Calculated properties

LiHfPtAl in F-43m by DFT (r2SCAN) → theoretical band gap 0.00 eV
CuFeNiO$_{5}$Sn in Pmn2$_{1}$ by r2SCAN+U → density 5.94 g/cm³, energy above competing phases 53 meV/atom
SiNF in Pca21 by DFT (r2SCAN) → density 2.82 g/cm³, energy above competing phases -28 meV/atom, cohesive energy 5.63 eV/atom
B$_{2}$Fe$_{8}$MgTh in P6/mmm by DFT (r2SCAN) → shear modulus 71 GPa, Young's modulus 181 GPa